{"compound": "BaPd2SnS4", "space_group": "I-42m", "method": "r²SCAN", "volume [Å³/atom]": 22.9}
{"compound": "AgCl4CsTl", "space_group": "Cmcm, #63", "method": "r2SCAN+rVV10", "volume [Å³/atom]": 29.6}